Calculated properties

We ran DFT-r2SCAN on Cs3RbNa2As2 (No. 156) (using the Cs3RbNa2P2 cell parameters) (remark: without LO-TO splitting) and found that its highest-frequency Γ mode without LO–TO splitting is 167 cm^-1.

We ran DFT-PBEsol on KTlSi (No. 187) (remark: without LO-TO splitting) and found that its highest-frequency Γ mode without LO–TO splitting is 272 cm^-1.